{"formula": "Zn2Si2AsP3", "sg": "C2", "xc": "r²SCAN", "shear modulus G [GPa]": 56.9, "modulus of elasticity [GPa]": 141, "Poisson's ratio": 0.24, "calculated density [g cm⁻³]": 3.77, "bulk modulus under hydrostatic loading [GPa]": 89.3, "universal anisotropic index": 0.49}
{"formula": "AgAsS2", "sg": "No. 4", "xc": "r²SCAN", "number of electrons in occupied 4d states per Ag atom": 9.9, "centroid of the occupied Ag 4d PDOS (E_VBM = 0) [eV]": -3.27, "number of electrons in occupied 4s states per As atom": 1.8, "centroid of the occupied As 4s PDOS (E_VBM = 0) [eV]": -10.49, "number of electrons in occupied 4p states per As atom": 2.7, "number of electrons in occupied 3p states per S atom": 4.6}